DFT results

Compound; Space group; Case; Method; Result
Al4GeO4; #36; -; HSE06 hybrid DFT; "optical absorption threshold at 10 per micron 4.626 eV; reflectance R at λ = 589 nm 11.10 %; refractive index at 589 nm 1.999; extinction coefficient κ (λ = 589 nm) 0.000; refractive index at 193 nm 1.953; extinction coefficient κ (λ = 193 nm) 1.562"
Sc3TiP2; #194; at 6 GPa; r2SCAN meta-GGA; "lattice constant a 3.491 angstrom; c 21.69 angstrom; D_calc 3.550 g cm⁻³; mean NN distance 2.627 angstrom; average nearest-neighbor distance at the 6-coordinate P site 2.550 angstrom"
Cs4Ag2AsSb; #38; -; PET-OMat-S (machine-learned potential); "polycrystalline shear modulus in the Voigt-Reuss-Hill approximation 4.74 GPa; Hill-averaged Young's modulus 12.77 GPa; VRH Poisson's ratio 0.347; longitudinal acoustic velocity (polycrystalline average) 2.070 km s⁻¹; aggregate shear-wave velocity V_S 1.001 km s⁻¹; Debye temperature from elastic constants 96.79 K"
Sc10CoRu; #2; -; r2SCAN meta-GGA; "spin polarisation in the vicinity of the Fermi level 10.63 %; largest local magnetic moment (spin contribution) 1.069 μB"